## O in place of one Ru atom 2.1 Å below the Ru(0001) surface, O relaxes off the site
BEEF-vdW on rescaled rev-vdW-DF2 geometries results
remark: the same calculation in rev-vdW-DF2 missed its lab check on pure metals
O_Ru defect formation energy with chemical potentials from gas-phase H2O minus H2 for O and the elemental solid for Ru: 3.70 eV
energy of the impurity at this site relative to the same kind of site 4.2 Å deep (negative means more stable here): -0.16 eV

## zincite (zinc oxide), Cu on the Zn site (CuZn), charge +1, spin 1, about C1 symmetry, nucleus: Cu with 4 O at 1.88 to 1.91 Å, part of the defect and with the most spin
PBEsol on HSE06 geometries results
remark: not checked against measurements; the sign means little, as η is near 1
nuclear quadrupole coupling constant e²qQ/h of ⁶³Cu: -50.8 MHz

## gaseous AlCl3(NH2Me)
PBE0-D3(BJ) results
distance from the central Al to the ligand Cl atom: 2.114 angstrom
distance from the central Al to the ligand N atom: 1.986 angstrom
q(Al) of the central atom, IAO: 0.98 e
q(Al) of the central atom from Bader analysis: 2.44 e

## amorphous InGaZnO4, O atom (bonded to 1 In, 1 Ga and 1 Zn; 3.54 Å from the defect) at interstitial H (charge +1; as a hydroxyl; nearest metals Ga at 2.5 Å, Zn at 2.5 Å, Zn at 2.7 Å, Ga at 2.8 Å and Ga at 3.0 Å)
LAK on r²SCAN geometries results
remark: such values missed their lab check; a learned potential made the glass; includes a lasting rearrangement of the glass
¹⁷O QCC (C_Q): 5.19 MHz

## defective α-AlF3(01-12) surface with one AlF3 added as an ad-unit, ligand transfer F* + SiCl2(CH3)2 → Cl* + SiFCl(CH3)2, which hands Cl to the added Al atom (originally bonded to 5 F), 1.92 nm² surface cell
transition-state theory on RPBE//r²SCAN+rVV10 results
remark: r2SCAN+rVV10 missed its lab check on barriers; the barrier may be largely the molecule's release from another site
log10 of the rate of passing over the activation barrier in s⁻¹ per available site, gas reactant at 1 Torr, 150 °C: -15.8
log10 of the rate of passing over the activation barrier in s⁻¹ per available site, gas reactant at 1 Torr, 250 °C: -12.7
log10 of the rate of passing over the activation barrier in s⁻¹ per available site, gas reactant at 1 Torr, 350 °C: -10.5

## the aqueous cleavage of the Si-O bond of Si(OH)3-OSi(OH)3 (a cluster model of SiO2) by HF2⁻, no further explicit waters, etchant at 1 mol/L, associative path
r²SCAN-D4/SMD//B3LYP-D4 results
remark: this method missed its lab check; the change with temperature is unreliable; with so few waters the separated reactants lie too high, so the etchant seems too reactive
per-bond log10 TST rate (rate in s⁻¹) for 1 M etchant at T = 80 °C: 6.0

## bare W(110) slab, reaction Mo(NMe2)4 → Mo(NMe2)3* + NMe2* (Mo(NMe2)4 = tetrakis(dimethylamido)molybdenum) at a full inhibitor layer of butanethiol (bound by BuSH → C4H9* + S* + ½ H2; 2.7 per nm²), 1.48 nm² supercell
r²SCAN+rVV10 results
remark: not checked against measurements; the inhibitors move aside, over an unknown barrier
reaction energy to the adsorbed products, relative to the separated reactants: -0.51 eV

## monoclinic ZrO2(-111) hydroxylated to 4.5 bridged OH groups/nm², C atom (in CH3O3S; bonded to 3 H and S) of the adsorbed product of the step OH* + MeSO3H → O3SMe* + H2O, adsorbed at a surface density of 0.75 × 10¹⁴ per cm²
r²SCAN ΔSCF on r²SCAN+rVV10 geometries results
remark: its lab check passed, but had no case like this; the product may have lower forms
E_B(C 1s) (adsorbate-free surface E_vac = 0, calibrated to one experimental line): 291.09 eV

## a-SiO2 (4.1 OH/nm²), AlCl3 adsorbed on a full inhibitor layer of (dimethylamino)trimethylsilane (bound by SiMe3(NMe2) + H* → SiC3H9* + C2H7N; 2.8 per nm²), 1.45 nm² supercell
transition-state theory on optB88-vdW//r²SCAN+rVV10 results
remark: not checked against measurements; one patch of a glass that a learned potential made; the slab has a lower form; with estimated vibrations
activation energy of non-dissociative desorption at 250 °C (Arrhenius): 0.86 eV
log10(k_des/s⁻¹) for molecular desorption at 150 °C: 7.3
log10(k_des/s⁻¹) for molecular desorption at 250 °C: 9.3
log10(k_des/s⁻¹) for molecular desorption at 350 °C: 10.6

## Ir adatom on bare AlN(10-10)
transition-state theory on PBEsol with r²SCAN+rVV10's prefactor results
remark: the same calculation in r2SCAN+rVV10 missed its lab check on barriers; assumes that the spin changes freely along the path
k_hop,2 per path, second-easiest direction (T = 25 °C): 2.6e-19 s⁻¹
k_hop,2 per path, second-easiest direction (T = 100 °C): 4.9e-13 s⁻¹
k_hop,2 per path, second-easiest direction (T = 250 °C): 6.8e-06 s⁻¹
k_hop,2 per path, second-easiest direction (T = 400 °C): 0.062 s⁻¹

## TiN in Fm-3m, (7 -1 1) surface, unreconstructed, vicinal to (100), second lowest-energy edge termination in PBEsol at midway chemical potentials, whose least coordinated atom is Ti with 3 neighbours, with 0.5 fewer N atoms per period than the crystal and its terraces would have
PBEsol results
remark: not checked against measurements
γ_surf (chemical potentials midway between the pure elements' limits): 2.18 J/m2

## amorphous indium gallium zinc oxide with an atomic ratio of In:Ga:Zn = 1:2:1, Ga atom (neighbours O at 1.87, 1.87, 1.88 and 1.93 Å; nearest metal Ga at 3.05 Å; 4.06 Å from the defect) at an O vacancy (charge +1; the missing O was bonded to 1 In and 2 Ga; nearest metals Ga at 1.7 Å, In at 2.0 Å, Ga at 2.4 Å, Zn at 2.7 Å and Ga at 3.6 Å)
r2SCAN results
remark: not checked against measurements; a learned potential made the glass; this method's Ga and In couplings were 30 to 70% too small in two measured radicals; the isotropic part lacks core polarization; this form is never the stable one in HSE06
isotropic component of the ⁶⁹Ga hyperfine coupling tensor: 62.9 MHz
principal ⁶⁹Ga hyperfine coupling constant of smallest magnitude: 60.7 MHz
gallium-69 principal hyperfine parameter A of intermediate magnitude: 61.0 MHz
⁶⁹Ga hyperfine coupling A_zz (largest-magnitude principal value): 66.9 MHz

## otherwise Cl-terminated Si(001)-(2×1), reaction BCl3(g) → BCl2* + Cl* (dissociative adsorption) at the two atoms of one dimer (bare Si and bare Si), 2.36 nm² supercell
HSE06-D3(BJ)//r²SCAN+rVV10 results
remark: its k-points omit Γ, so the gap may be too wide
theoretical pre-reaction bandgap of the thin slab with surface states included: 1.56 eV
position of the slab's highest filled level on the vacuum scale prior to the reaction step: -6.32 eV
lowest unoccupied eigenvalue of the slab prior to the step (E_vac = 0): -4.76 eV
theoretical gap between the highest occupied and lowest unoccupied levels of the thin slab at the transition state (surface states included): 1.47 eV
theoretical thin-slab band gap including surface states with the products adsorbed: 2.29 eV

## near-interface Si dangling bond with three C back-bonds at nitrided SiO2 on polar-face 4H-SiC, 0.7 Å into the 4H-SiC from interface 1, the Si face, (0001), of 4H-SiC against nitrided SiO2
HSE06 results
remark: one site in one model; this method failed its lab check
Fermi level above the 4H-SiC VBM at which charge states +1 and 0 have equal formation energy: 1.54 eV
+1/0 charge-transition level with respect to the 4H-SiC CBM, positive below it: 1.60 eV
Fermi level above the amorphous SiO2 VBM at which charge states +1 and 0 have equal formation energy: 4.09 eV
E_C − E_t (+1/0, a-SiO2): 3.38 eV
Fermi level above the 4H-SiC VBM at which charge states 0 and -1 have equal formation energy: 2.83 eV
0/-1 charge-transition level with respect to the 4H-SiC CBM, positive below it: 0.30 eV

## gas-phase reaction Ru2F10 → 2 RuF5
rev-vdW-DF2//PBE0-D3(BJ) results
remark: not checked against measurements; a ground state's spin is unsure
enthalpy of dissociation at 298 K: 171.6 kJ/mol

## bare (110) face of Cu, recoil ejection of Cu from the surface, kick along the outward normal to the Cu atom, which has 11 Cu-Cu bonds to the surface and lies 1.14 Å below the highest atom, 0.72 nm² cell at 0 K
RPBE on r²SCAN geometries results
remark: the same calculation in r2SCAN missed its lab check on differences between elements' cohesive energies
vertical dissociation energy for removing a neutral copper atom at fixed geometry: 3.67 eV